Simulation summary

| Formula | Symmetry | Case | Method | Remark | Result |
|---|---|---|---|---|---|
| Zn4Ga3Al5O16 | R32 | - | HSE06 | - | static dielectric constant κ 9.3 |
| Zn2AlSiPSe4 | C222 | (010) slab | r2SCAN | may be polar | surface energy γ 0.86 J/m^2 |
| CsRbPt | P6_3/mmc | (11-23) slab | r2SCAN+rVV10 | perhaps lowered by a distortion | surface energy γ 0.37 J/m^2 |
| Na18PtV5Cl36 | P2 | - | HSE06 | - | average volume per atom 25.7 Å³ per atom |
| La5Tl3 | I4/mcm | (101) surface | r2SCAN | - | r2SCAN E_ads(CH4, molecular) -0.19 eV |
| BaSc2Hf4Se12 | P-31m | - | r2SCAN+rVV10 | - | magnetic moment 0.00 μB/atom |
| Ti4Re2O | Fd-3m | (111) slab | r2SCAN | - | surface energy γ 2.29 J/m^2 |
| ZnSiS3 | C2/m | (11-1) slab | r2SCAN | - | surface energy γ 0.19 J/m^2 |
| Hf2N2Te | P-3m1 | (0001) slab | r2SCAN+rVV10 | - | WF 5.04 eV |
| Mg2Cd3TeS4 | I-4m2 | - | r2SCAN+rVV10 | - | compression modulus 57 GPa |
| Ca3Y2Ge5 | Cmcm | - | r2SCAN | - | formation energy -0.84 eV per atom |
| PrIF2 | P-3m1 | - | r2SCAN+rVV10 | - | formation energy -3.44 eV per atom |
| Al6Mo8ReN18 | Amm2 | - | r2SCAN | - | average volume per atom 9.7 Å³ per atom |
| BeWN2 | P6_3mc | - | r2SCAN | - | formation energy -0.91 eV per atom |
| Nb4CoGa | Pm | - | r2SCAN | - | shear modulus of elasticity 82 GPa; elastic modulus 213 GPa |
| LuHfTaN4 | Cmc2_1 | (130) slab | r2SCAN | - | surface energy γ 1.57 J/m^2 |
| Ba2Nd2Cd2H | I-4 | - | r2SCAN+rVV10 | - | average volume per atom 31.9 Å³ per atom |
| CsY4SnS4 | R-3m | - | r2SCAN | - | compression modulus 57 GPa |
| LuCdAsSe | P3m1 | (11-20) slab | r2SCAN+rVV10 | - | surface energy γ 0.87 J/m^2 |
| NaSi19C18H15 | P1 | - | r2SCAN | - | average volume per atom 11.5 Å³ per atom |
| InAsTe3 | P2_1/m | neutral Vac_Te defect, in the tellurium-rich limit | r2SCAN+rVV10 | - | ΔE_f 1.14 eV |
| KGaS2 | I-42d | - | r2SCAN | - | calculated E_gap 3.16 eV |
| La2ZnO4 | P4_2/ncm | - | r2SCAN | - | calculated density 6.86 g cm⁻³; energy relative to competing phases 56 meV per atom; crystal binding energy relative to isolated atoms 5.99 eV per atom |
| GaSCl | R3m | F_S defect | the study of a defect in HSE06 (with r2SCAN+rVV10's lattice and size correction) | - | E_C − E_D for F (HSE06) 1.44 eV; acceptor transition level of the defect above the valence band maximum (HSE06) 2.50 eV; HSE06 depth of the defect's deepest level from the nearer band edge 1.44 eV |